Simulation summary

crystal	space group	system	functional	result
Hf2PdSb3	P-4m2	palladium-site zinc, on 1 of 4 sublattice sites	r2SCAN	lattice parameter along the a axis 3.936 Å; lattice parameter c 8.570 Å; average of the 8 shortest interatomic distances from the doping site 2.894 Å; volume change per atom 0.009 %
La4LuScO9	Cm	oxygen-site chlorine (site 1 of 9), on 1 of 18 sublattice sites	HSE06	lattice parameter along the a axis 19.35 Å; lattice parameter b 3.974 Å; lattice parameter c 6.464 Å; average nearest-neighbor distance at the doped site 2.674 Å; volume change per atom 3.163 %